First-principles data

Crystal	Space group	System	Theory	Remark	Result
ZnCdS2	P3m1	-	GLLB-SC	-	directionally averaged hole effective mass (harmonic mean) 0.492 m0
TaAlBa2O6	Fm-3m	-	WC	doubtful	directionally averaged hole effective mass (harmonic mean) 1.197 m0
YGaIn2N4	Pm	uniaxial [001] strain of +1%	r²SCAN	doubtful	directionally averaged hole effective mass (harmonic mean) 1.863 m0
double perovskite ReSr2LiO6	Fm-3m	uniaxial [111] strain of +1%	r²SCAN	doubtful	directionally averaged hole effective mass (harmonic mean) 1.649 m0
ZrHfI8	P2	-	PBE+D3(BJ)	-	directionally averaged hole effective mass (harmonic mean) 0.637 m0
Zn3CdMg2O6	P3m1	+2.4% biaxial strain parallel to (11-20)	PBEsol	-	directionally averaged hole effective mass (harmonic mean) 1.110 m0; strain energy 10.53 meV/atom; average in-plane stress (σ_xx + σ_yy)/2 (tensile > 0) 6.799 GPa
GeBiSb3Te7	P3m1	-	rVV10	doubtful: the gap is so narrow that the bands may be inverted	directionally averaged hole effective mass (harmonic mean) 0.058 m0
CdMgS2	R-3m	uniaxial [11-20] strain of -1.6%	PBE+D4	-	directionally averaged hole effective mass (harmonic mean) 0.728 m0; strain energy 1.683 meV/atom; σ (uniaxial, tension positive) -1.874 GPa
α-Si3N4	-	+0.5% biaxial strain parallel to (0001)	PBE	doubtful	directionally averaged hole effective mass (harmonic mean) 1.397 m0
GaBiO3	I4/mcm	lattice parameters set to BiAlO3 values	PBE	doubtful	directionally averaged hole effective mass (harmonic mean) 1.571 m0
WO3	P4/nmm	+0.75% uniaxial strain along [001]	PBEsol	doubtful	directionally averaged hole effective mass (harmonic mean) 1.641 m0
Sc2In2YN5	Imm2	-	PBEsol	doubtful	directionally averaged hole effective mass (harmonic mean) 0.376 m0